formula, space group, system, theory, remark, result, experiment
α-quartz SiO2, P3221, -, DD-r²SCANH, -, computed band-gap energy 10.36 eV, "band gap 9.0 eV (quartz, approximate)"
Ti-V compound TiV3, Cmcm, -, PET-OMAD-S (machine-learned potential), -, bulk modulus B 145 GPa, -
calcium ruthenium oxide (CaRu2O6), P-31m, "neutral Ca-on-Ru antisite defect (CaRu), 27-atom simulation cell, with respect to the elemental phases", vdW-DF2, "doubtful: a missing or small moment may come from starting with too little spin, or none", defect formation enthalpy ΔH_f -2.37 eV, -
Al2 C5 Hf2 Si2, R3m, "Pb substitutional on Al (PbAl) (3-fold site), on 1 of 8 sublattice sites", mBEEF, -, density of states within about 0.4 eV of the Fermi energy 0.206 states/eV per atom, -
barium strontium titanium oxide (Ba2SrTi2O7), Cmmm, -, DFT (PBEsol), -, m_e* 0.60 m₀, -
Sc-Sn-Bi compound Sc5SnBi4, I4/m, -, PET-MAD-S 1.6 (machine-learned potential), -, frequency of the lowest Γ-point optical mode (negative values denote imaginary frequencies) 19.65 cm⁻¹, -
Cl1 F2 Ge1 Rb1, P21/m, -, SG4, -, m_e* 1.05 m₀, -
La-Pd-Sn compound LaPd4Sn2, P42/mnm, "(001) face, film thickness 10.6 Å", r2SCAN meta-GGA, -, work function 4.05 eV, -
lanthanum silver antimonide (LaAgSb2), P4/nmm, "(100) face, film thickness 8.8 Å", r2SCAN meta-GGA, -, mean nearest-neighbor separation 2.905 Å; slab thickness between the outermost nuclei 7.306 Å; shortest interatomic distance 2.697 Å, -
C1 Li1 N1 S1, Pnma, "Te substitutional on S (TeS), on 1 of 16 sublattice sites", HSE03+SOC, -, computed widest band gap in the vicinity of the Fermi level 3.982 eV; computed HOMO-LUMO gap 3.982 eV, -
ZnGaSnSb3, Imm2, "neutral Sb vacancy (next to 2 Sn and 2 Zn), 30-atom cell, from the pure elements", r²SCAN+SOC, doubtful: it includes the strain energy of another functional's geometry, defect formation enthalpy ΔH_f 1.21 eV, -
iron cobalt silicide (Fe8Co2Si), C2/m, "(100) face, film thickness 13.7 Å", HSEsol, -, density of states within about 0.2 eV of the Fermi energy 0.272 states/eV per atom; electron spin polarization in an energy window around E_F -14.36 %; largest local magnetic moment (spin contribution) 3.231 Bohr magnetons, -